intermetallic BaLa2Mn3Sn3 (P4/nmm) | r2SCAN meta-GGA | ρ 6.17 g/cm3 | formation energy ΔEcp relative to the most competing phases 35 meV per atom | crystal binding energy relative to isolated atoms 3.82 eV per atom | density of states at the Fermi level 0.21 per eV per atom
yttrium cobalt silicide YCo2Si2 (I4/mmm) | r2SCAN meta-GGA | ρ 6.06 g/cm3 | formation energy ΔEcp relative to the most competing phases -97 meV per atom | crystal binding energy relative to isolated atoms 5.33 eV per atom | density of states at the Fermi level 0.43 per eV per atom
intermetallic ScMnCo4Al2 (P4/mmm) | r2SCAN meta-GGA | ρ 6.49 g/cm3 | crystal binding energy relative to isolated atoms 4.54 eV per atom | density of states at the Fermi level 0.164 per eV per atom
lithium palladium hydride Li2Pd2H3 (P4/mmm) | r2SCAN meta-GGA | ρ 6.14 g/cm3 | formation energy ΔEcp relative to the most competing phases 48 meV per atom | crystal binding energy relative to isolated atoms 2.98 eV per atom | density of states at the Fermi level 0.16 per eV per atom
AlAs3MgSi (C2221) | r2SCAN meta-GGA | ρ 3.63 g/cm3 | formation energy ΔEcp relative to the most competing phases 18 meV per atom | crystal binding energy relative to isolated atoms 3.57 eV per atom
neptunium tungsten oxide NpWO6 (R-3) | r2SCAN+U | ρ 7.42 g/cm3 | formation energy ΔEcp relative to the most competing phases 70 meV per atom
As4CdIn6Se4 (F-43m) | r2SCAN+rVV10 | ρ 5.40 g/cm3 | formation energy ΔEcp relative to the most competing phases 39 meV per atom | crystal binding energy relative to isolated atoms 3.17 eV per atom
indium sulfide In4S3 (C2/m) | r2SCAN meta-GGA | ρ 4.88 g/cm3 | formation energy ΔEcp relative to the most competing phases 26 meV per atom | crystal binding energy relative to isolated atoms 3.22 eV per atom
Tl3ScSi2Te6 (P-31c) | r2SCAN+rVV10 | ρ 6.06 g/cm3 | formation energy ΔEcp relative to the most competing phases 11 meV per atom | crystal binding energy relative to isolated atoms 3.50 eV per atom
erbium cobalt boride ErCoB4 (Pbam) | r2SCAN meta-GGA | ρ 8.03 g/cm3 | formation energy ΔEcp relative to the most competing phases -54 meV per atom | density of states at the Fermi level 0.09 per eV per atom
ScTiTaMoC4 (P-6m2) | r2SCAN meta-GGA | ρ 7.98 g/cm3 | formation energy ΔEcp relative to the most competing phases 20 meV per atom | crystal binding energy relative to isolated atoms 7.30 eV per atom | density of states at the Fermi level 0.22 per eV per atom
CaTiO3 (calcium titanate) (R-3) | r2SCAN meta-GGA | ρ 3.73 g/cm3 | formation energy ΔEcp relative to the most competing phases 49 meV per atom | crystal binding energy relative to isolated atoms 6.46 eV per atom; vs measured: CaTiO3 (perovskite, orthorhombic (Pcmn), Pnma): density 4.0439 g/cm³ (298 K, X-ray diffraction)
intermetallic LaPd4Ag (Cmmm) | r2SCAN meta-GGA | ρ 9.84 g/cm3 | formation energy ΔEcp relative to the most competing phases 20 meV per atom | crystal binding energy relative to isolated atoms 4.43 eV per atom | density of states at the Fermi level 0.43 per eV per atom
ThSiO4 (P21/c) | r2SCAN meta-GGA | ρ 7.21 g/cm3 | formation energy ΔEcp relative to the most competing phases 13 meV per atom | crystal binding energy relative to isolated atoms 7.25 eV per atom; vs measured: density 7.2 g/cm³ (β, monazite type (huttonite), synthetic, from α-ThSiO4 at 1400 C)
HfO6SrTaTl (P4/nmm) | r2SCAN meta-GGA | ρ 9.16 g/cm3 | formation energy ΔEcp relative to the most competing phases 1 meV per atom | crystal binding energy relative to isolated atoms 6.60 eV per atom
intermetallic MnCo2Pt (P-6m2) | r2SCAN meta-GGA | ρ 11.72 g/cm3 | formation energy ΔEcp relative to the most competing phases 380 meV per atom | crystal binding energy relative to isolated atoms 4.59 eV per atom | density of states at the Fermi level 0.91 per eV per atom
HgGaAlGeAs4 (I-4) | r2SCAN meta-GGA | ρ 5.80 g/cm3 | formation energy ΔEcp relative to the most competing phases 36 meV per atom | crystal binding energy relative to isolated atoms 3.04 eV per atom
Ge5Li12Mg4Pd5Te3 (R3m) | r2SCAN+rVV10 | ρ 4.95 g/cm3 | formation energy ΔEcp relative to the most competing phases 42 meV per atom | crystal binding energy relative to isolated atoms 3.34 eV per atom | density of states at the Fermi level 0.23 per eV per atom
zirconium platinum nitride Zr4Pt2N (Fd-3m) | r2SCAN meta-GGA | ρ 10.43 g/cm3 | crystal binding energy relative to isolated atoms 6.87 eV per atom | density of states at the Fermi level 0.196 per eV per atom
stannite copper cadmium tin sulfide (I-42m) | r2SCAN+rVV10 | ρ 4.83 g/cm3 | formation energy ΔEcp relative to the most competing phases 7 meV per atom | crystal binding energy relative to isolated atoms 3.70 eV per atom; vs measured: density 4.778 g/cm³ (stannite, 300 K, X-ray)
barium neodymium copper oxide BaNd2CuO5 (Pnma) | r2SCAN+U | ρ 7.01 g/cm3 | formation energy ΔEcp relative to the most competing phases 13 meV per atom
antiperovskite AuCa3N | DFT (PBEsol) | ρ 5.08 g/cm3 | formation energy ΔEcp relative to the most competing phases 30 meV per atom | density of states at the Fermi level 0.49 per eV per atom
D03 Co3Fe | r2SCAN meta-GGA | ρ 8.64 g/cm3 | formation energy ΔEcp relative to the most competing phases 29 meV per atom | crystal binding energy relative to isolated atoms 4.79 eV per atom | density of states at the Fermi level 0.89 per eV per atom
Ni2Be5 (P6/mmm) | r2SCAN meta-GGA | ρ 4.58 g/cm3 | crystal binding energy relative to isolated atoms 4.24 eV per atom | density of states at the Fermi level 0.426 per eV per atom